Computed values

* SiHCl2 on Co/Si-terminated CoSi(100) with 3.2 Me-amd nm⁻² preadsorbed, 1.56 nm² cell, Me-amd: N,N'-dimethylacetamidinate: rev-vdW-DF2 (remark: the layer has a lower arrangement that the search missed) minimum adsorbate–surface Si–Co distance 2.22 Å, shortest silicon-silicon bond from adsorbate to surface 2.83 Å, r_max(Cl–Si), adsorbate-internal bonds 2.18 Å, intra-adsorbate Si–H bond length 1.52 Å